Simulation summary

Calculations on B solute at the bcc W Σ13 (431)[-111] STGB (interstitial solute, areal density 0.98 nm⁻²) with r2SCAN + Landauer transport (remark: this method missed its lab check on pure metals' clean boundaries; the functionals differ widely on the added resistance; may not be converged) yield a specific resistance added to the clean boundary's of -0.030 fΩ m², a specific resistance of 1.45 fΩ m², a mean electron reflection probability of 54.5 % and a Landauer conductance per area of 0.3752 ×10¹⁵ S/m².
Calculations on Si at the grain boundary of a Σ5 (001) twist bicrystal of fcc Ir (Ir-site substitution, solute areal density 2.71 nm⁻²) with PBEsol + Landauer transport (remark: the same calculation in r2SCAN missed its lab check on pure metals' clean boundaries; may not be converged) yield a specific resistance added to the clean boundary's of 0.057 fΩ m², a specific resistance of 0.658 fΩ m², a mean electron reflection probability of 57.3 % and a Landauer conductance per area of 0.8710 ×10¹⁵ S/m².
Calculations on manganese at a Σ7 (321)[-111] symmetrical tilt grain boundary in face-centered cubic copper (Cu-site substitution, solute areal density 1.05 nm⁻²) with LDA + Landauer transport (remark: the same calculation in r2SCAN missed its lab check on pure metals' clean boundaries; the functionals differ widely on the added resistance; what a magnetic solute adds depends strongly on the functional; may not be converged) yield a specific resistance added to the clean boundary's of 0.029 fΩ m², a specific resistance of 0.180 fΩ m², a mean electron reflection probability of 17.1 % and a Landauer conductance per area of 0.9503 ×10¹⁵ S/m².